Simulation summary

crystal	system	theory	length of the In-C bond before it breaks [Å]
InAs (110) surface, otherwise clean	reaction CH3* → CH3(g) (desorption of a radical) at a surface In atom, with a bare neighbouring As atom, 1.57 nm² surface cell	r²SCAN+rVV10	2.17